| Compound | Space group | System | Theory | Remark | Result |
|---|---|---|---|---|---|
| Hf8Si | I4/mmm | (100) surface, 18.6 Å film | LDA | - | electronic density of states near the Fermi level (within about 0.2 eV) 0.984 states/eV per atom |
| LaPdCuSn2 | P4/nmm | (100) surface, 9.0 Å film | HSE | - | electronic density of states near the Fermi level (within about 0.2 eV) 0.506 states/eV per atom |
| hexagonal Sc2InSe | P63/mmc | - | GGA-PBEsol | - | electronic density of states near the Fermi level (within about 0.2 eV) 0.588 states/eV per atom; G_H 41.26 GPa; Young's modulus (Voigt–Reuss–Hill average) 104.8 GPa; elastic stiffness constant C11 113.2 GPa; elastic stiffness constant C12 44.64 GPa; elastic stiffness constant C13 61.32 GPa |
| SrMgPd4Sn2 | R-3m | - | GGA-PBEsol | - | electronic density of states near the Fermi level (within about 0.2 eV) 0.446 states/eV per atom; G_H 32.29 GPa; Young's modulus (Voigt–Reuss–Hill average) 85.24 GPa; elastic stiffness constant C11 166.2 GPa; elastic stiffness constant C12 86.37 GPa; elastic stiffness constant C13 50.35 GPa |
| cubic MnPtCuAl | F-43m | (110) surface, 4.2 Å film | GGA-PBEsol | doubtful | electronic density of states near the Fermi level (within about 0.2 eV) 0.585 states/eV per atom; spin polarisation in the vicinity of the Fermi level -33.97 % |
| cubic ScNiSn | F-43m | - | r²SCAN | - | electronic density of states near the Fermi level (within about 0.2 eV) 0.981 states/eV per atom; average Fermi velocity 3.134 10⁵ m/s |
| PtPd3Ag2 | - | (001) slab, about 8 Å thick (on the ordered crystal's own axes), with Au for the outermost Ag | GGA-PBEsol | - | electronic density of states near the Fermi level (within about 0.2 eV) 1.263 states/eV per atom |
| SrMn2C2 | I4/mmm | (100) surface, 5.3 Å film | optB88-vdW | - | electronic density of states near the Fermi level (within about 0.2 eV) 0.698 states/eV per atom; spin polarisation in the vicinity of the Fermi level -32.61 %; largest atomic spin magnetic moment 2.193 μB |
| hexagonal Ti2PdN | P63/mmc | (11-20) surface, 4.4 Å film | HSE | - | electronic density of states near the Fermi level (within about 0.2 eV) 0.525 states/eV per atom |
| tetragonal Ta5Ru | P4/mmm | (110) surface, 6.8 Å film | rev-vdW-DF2 | - | electronic density of states near the Fermi level (within about 0.2 eV) 1.300 states/eV per atom |
| orthorhombic Ba3In2Ge2 | Immm | (100) surface, 4.5 Å film | WC | doubtful | electronic density of states near the Fermi level (within about 0.2 eV) 0.982 states/eV per atom |
| Ni5As | C2/m | (110) surface, 8.1 Å film | GGA-PBEsol | - | electronic density of states near the Fermi level (within about 0.2 eV) 1.536 states/eV per atom |